Calculated properties

At the HSE06-D3(BJ)//r2SCAN+rVV10 level, the ligand transfer F* + Ga(CH3)3 → CH3* + GaF(CH3)2, which hands CH3 to a top Al atom (originally bonded to 6 F) on α-AlF3(01-12) at its sixfold site (1.92 nm² cell) (remark: not checked against measurements) shows a ΔE of the deepest bound state found vs. the separated reactants of -2.00 eV and a reaction energy from the strongest-bound state located to the separated products of 2.71 eV. At the ωB97M-V//r2SCAN+rVV10 level, the ligand transfer F* + AlCl(CH3)2 → Cl* + AlF(CH3)2, which hands Cl to a top Zr atom (originally bonded to 6 F) on β-ZrF4(100) (1.54 nm² cell) (remark: not checked against measurements) shows a ΔE of the deepest bound state found vs. the separated reactants of -1.97 eV and a reaction energy from the strongest-bound state located to the separated products of 2.03 eV. At the RPBE//r2SCAN+rVV10 level, the ligand transfer F* + SiCl3(CH3) → Cl* + SiFCl2(CH3), which hands Cl to a top Al atom (originally bonded to 2 O and 2 F) on amorphous Al2O3 with 7.2 F per nm² (1.11 nm² cell) (remark: not checked against measurements; one patch of a glass that a learned potential made; the surface is metastable, as it has a lower form) shows a ΔE of the deepest bound state found vs. the separated reactants of -0.24 eV and a reaction energy from the strongest-bound state located to the separated products of 0.09 eV.